DFT results

When ScVN₂ (R-3m, #166) is calculated with HSE, the calculated band-gap energy is 0.00 eV.
We ran MS-B86bl on In₂SeS (P2/m, #10) and found that its calculated band-gap energy is 0.89 eV.
When Hf₅Ni (P4/mmm, #123) (on the lattice of Hf5Pd) is calculated with HSE, the calculated band-gap energy is 0.00 eV.
When Ge₂Si (P-3m1, #164) is calculated with HSE, the calculated band-gap energy is 1.01 eV.
When potassium hydrosulfide (P2₁/m, #11) is calculated with DD-RSH-CAM, the calculated band-gap energy is 6.04 eV.
We ran r²SCAN on SrCaYAgSe₄ (P2/m, #10) (+0.8% biaxial strain in the (001) plane) and found that its calculated band-gap energy is 1.33 eV.
We ran TM on cubic perovskite lanthanum ferrite and found that its calculated band-gap energy is 0.00 eV.
We ran MGGAC on Li₂GeSTe₂ (P3m1, #156) and found that its calculated band-gap energy is 0.00 eV.
We ran B1WC on Rb2AgInF6 (Fm-3m) and found that its calculated band-gap energy is 3.34 eV.
When MgCdGe2As4 (I-4) (at 1 GPa) is calculated with HSE, the calculated band-gap energy is 1.13 eV.
When MnPtO₃ (R-3, #148) is calculated with RS-DDH, the calculated band-gap energy is 1.91 eV.
We ran GW (G0W0 from HSE06) on NaAgCdGeSe₄ (I-4, #82) (+0.5% uniaxial strain along [100]) and found that its calculated band-gap energy is 2.22 eV.
When HgCd₂Zn₃Te₆ (P3m1, #156) is calculated with evGW@r2SCAN, the calculated band-gap energy is 1.38 eV.
We ran DFT-LDA on Hg₅SSe₄ (I-4m2, #119) (on the lattice of Cd5SSe4) and found that its calculated band-gap energy is 0.00 eV.
When Rb₂Cu₂SeTe (P-6m2, #187) is calculated with HSE, the calculated band-gap energy is 0.78 eV.
When lead orthogermanate (P1, #1) (on the lattice of SnPb2O4) is calculated with HSE, the calculated band-gap energy is 2.49 eV.